Simulation summary

KNb3O8 [Cmcm] by revPBE+D3 -> maximum Gamma-point phonon wavenumber with the LO-TO correction 980 cm^-1
rock-salt BaO [Fm-3m] by B3LYP -> maximum Gamma-point phonon wavenumber with the LO-TO correction 401 cm^-1, zone-center LO phonon frequency 401 cm^-1; vs observed: zone-centre LO phonon 13.02 THz, or 434.3 cm⁻¹ (rock salt, 300 K, inelastic neutron scattering)
cubic cobaltous oxide [Fm-3m] by revPBE (remark: the same as without the splitting, since it is a metal in revPBE) -> maximum Gamma-point phonon wavenumber with the LO-TO correction 340 cm^-1; vs observed: zone-centre LO phonon 542 cm⁻¹ (NaCl structure)
1T-zirconium disulphide [P-3m1] by r2SCAN+rVV10 -> maximum Gamma-point phonon wavenumber with the LO-TO correction 350 cm^-1
cubic barium difluoride by PBE0 -> maximum Gamma-point phonon wavenumber with the LO-TO correction 337 cm^-1, zone-center LO phonon frequency 337 cm^-1; vs observed: zone-centre LO phonon 338 cm⁻¹ (fluorite, F1u mode, infrared)
zincblende gallium mononitride [F-43m] by r2SCAN0 -> maximum Gamma-point phonon wavenumber with the LO-TO correction 773 cm^-1, zone-center LO phonon frequency 773 cm^-1; vs observed: zone-centre LO phonon 742 cm⁻¹ (zincblende)
magnetite (triiron tetraoxide) [Fd-3m] by LAK (remark: the same as without the splitting, since it is a metal in LAK) -> maximum Gamma-point phonon wavenumber with the LO-TO correction 657 cm^-1
spinel zinc chromite by PBEsol, harmonic, on the crystal relaxed again in that -> maximum Gamma-point phonon wavenumber with the LO-TO correction 668 cm^-1
rocksalt cadmium monoxide by vdW-DF2 (remark: the same as without the splitting, since it is a metal in vdW-DF2) -> maximum Gamma-point phonon wavenumber with the LO-TO correction 210 cm^-1; vs observed: zone-centre LO phonon 65.5 meV
lanthanum orthovanadate (LaVO<sub>4</sub>) [P2<sub>1</sub>/c] by r2SCAN0 -> maximum Gamma-point phonon wavenumber with the LO-TO correction 990 cm^-1
211 MAX phase vanadium aluminium carbide by B3LYP (remark: the same as without the splitting, since it is a metal in B3LYP) -> maximum Gamma-point phonon wavenumber with the LO-TO correction 674 cm^-1
rocksalt rubidium bromide by DFT-PBE -> maximum Gamma-point phonon wavenumber with the LO-TO correction 116 cm^-1, zone-center LO phonon frequency 116 cm^-1; vs observed: zone-centre LO phonon 130 cm⁻¹ (NaCl structure, 80 K, inelastic neutron scattering)
rocksalt common salt by HSE06+D3 -> maximum Gamma-point phonon wavenumber with the LO-TO correction 275 cm^-1, zone-center LO phonon frequency 275 cm^-1; vs observed: zone-centre LO phonon 264 cm⁻¹ (rock-salt, single crystal, from assignment of second-order Raman spectra)
EuF2 [Fm-3m] by revPBE+D3 (remark: the same as without the splitting, since it is a metal in revPBE+D3) -> maximum Gamma-point phonon wavenumber with the LO-TO correction 271 cm^-1; vs observed: zone-centre LO phonon 347 cm⁻¹ (fluorite, 298 K)
Ti<sub>4</sub>AlN<sub>3</sub> [P6<sub>3</sub>/mmc] by revTPSS (remark: the same as without the splitting, since it is a metal in revTPSS) -> maximum Gamma-point phonon wavenumber with the LO-TO correction 614 cm^-1
Cs2SO4 [Pnma] by r2SCAN+D3 -> maximum Gamma-point phonon wavenumber with the LO-TO correction 1155 cm^-1
rock-salt LiBr [Fm-3m] by r2SCAN+D4 -> maximum Gamma-point phonon wavenumber with the LO-TO correction 339 cm^-1, zone-center LO phonon frequency 339 cm^-1; vs observed: zone-centre LO phonon 325 cm⁻¹ (NaCl type, infrared reflectivity oscillator fit)
orthorhombic palladium diselenide [Pbca] by OFR2 (remark: the same as without the splitting, since it is a metal in OFR2) -> maximum Gamma-point phonon wavenumber with the LO-TO correction 260 cm^-1
beta-manganous sulfide [F-43m] by PBE+U -> maximum Gamma-point phonon wavenumber with the LO-TO correction 333 cm^-1, zone-center LO phonon frequency 333 cm^-1
pyrochlore neodymium zirconium oxide by PBE+D3 -> maximum Gamma-point phonon wavenumber with the LO-TO correction 738 cm^-1
zincblende boron nitride by revPBE+D3 -> maximum Gamma-point phonon wavenumber with the LO-TO correction 1289 cm^-1, zone-center LO phonon frequency 1289 cm^-1; vs observed: zone-centre LO phonon 162 meV (zincblende, approximate value, Raman spectroscopy)
CdCl2 [R-3m] by r2SCAN0 -> maximum Gamma-point phonon wavenumber with the LO-TO correction 239 cm^-1
spinel LiTi2O4 [Fd-3m] by optB88-vdW (remark: the same as without the splitting, since it is a metal in optB88-vdW) -> maximum Gamma-point phonon wavenumber with the LO-TO correction 623 cm^-1
orthorhombic diantimony triselenide by PBE+D3 -> maximum Gamma-point phonon wavenumber with the LO-TO correction 215 cm^-1